Calculated properties

subsurface interstitial O under the Ru(10-10) surface, the most weakly bound atom of an adsorbed layer of 4.3 O atoms/nm² (3 per cell), with the others left on the surface, most stable site up to 2.15 Å deep by rev-vdW-DF2 (remark: this method missed its lab check on pure metals) => energy relative to O on the surface 3.32 eV